According to r2SCAN+rVV10, Y4GeBiTe2 (P2/m) has a L* value of 67, an a* (CIELAB colour) of -1, a CIE b* of 6 and a chroma in the CIE L*a*b* colour space of 6.

At the r2SCAN+rVV10 level, Ga4MnHgSe8 (C2, #5) shows a nearest-neighbour bond length d(Ga–Se) of 2.41 Å, a nearest-neighbour bond length d(Mn–Se) of 2.54 Å and a nearest-neighbour bond length d(Hg–Se) of 2.65 Å.

At the r²SCAN level, YbKO2 (P6_3/mmc, #194) shows a hydrostatic pressure coefficient of the energy gap of 2.0 meV/GPa, a calculated band-gap deformation potential dE_g/d ln V of -0.18 eV, a calculated volume deformation potential of the minimum direct band gap of -0.78 eV, a logarithmic volume derivative of the magnetic moment of 0.02 and a bulk modulus B of 90.5 GPa.

At the r2SCAN+U level, Ba2MgV2Si4O14 (P1) shows an avg. Bader vol. (Ba) of 23.6 Å3, an avg. Bader vol. (Mg) of 5.2 Å3, an avg. Bader vol. (V) of 9.3 Å3, an avg. Bader vol. (Si) of 2.8 Å3 and an avg. Bader vol. (O) of 16.1 Å3.

According to r2SCAN shifted to the HSE06 gap, Zn2MgTeO6 (C2/c, #15) has a refractive index at 589 nm at 17° to the c axis of 1.81, a real part of the refractive index for E ∥ b at 589 nm of 1.84 and an index of refraction at 589 nm along a principal axis tilted 37° from a of 1.87.

At the r²SCAN level, Zr4InGa (P4/mcc) shows a Zr 4d projected DOS at the Fermi level (states/eV per Zr atom) of 1.06, an In 5s projected DOS at the Fermi level (states/eV per In atom) of 0.027, an In 5p projected DOS at the Fermi level (states/eV per In atom) of 0.34, a Ga 4s projected DOS at the Fermi level (states/eV per Ga atom) of 0.019 and a Ga 4p projected DOS at the Fermi level (states/eV per Ga atom) of 0.34.

At the r²SCAN level, CsHS2O6F2 (C2/c, #15) shows an electron effective mass along b of 0.56 m₀, an effective mass of electrons along the crystallographic c axis of 0.58 m₀ and an electron effective mass perpendicular to the bc plane of 0.60 m₀.

According to r²SCAN, ZrFeSb (P63mc) has an elastic stiffness constant C11 of 208 GPa, an elastic stiffness constant C12 of 82.4 GPa, an elastic stiffness constant C13 of 71.5 GPa, an elastic stiffness constant C33 of 140 GPa and an elastic stiffness constant C44 of 69.3 GPa.